Calculated properties

Q: What does ωB97M-V//ωB97X-D3(BJ) give for gaseous Ti(OMe)2 (name: dimethoxotitanium)?
A: The Ti 4s contribution to the orbital occupied by the extra electron at the optimized anion geometry is 61 %, the Ti 3d contribution to the orbital occupied by the extra electron at the optimized anion geometry is 29 %, the fraction of the excess-electron orbital not spanned by the occupied free-atom shells at the anion equilibrium geometry is 8 % and the RMS radius of the excess-electron orbital in the relaxed anion is 2.5 Å.

Task: estimate the ωB97M-V//ωB97X-D3(BJ) result for gaseous TiOF (name: fluorooxotitanium) (remark: a ground state's spin is unsure).
Answer: Ti 4s contribution to the orbital occupied by the extra electron at the optimized anion geometry 62 %, Ti 3d contribution to the orbital occupied by the extra electron at the optimized anion geometry 14 %, fraction of the excess-electron orbital not spanned by the occupied free-atom shells at the anion equilibrium geometry 20 % and RMS radius of the excess-electron orbital in the relaxed anion 2.2 Å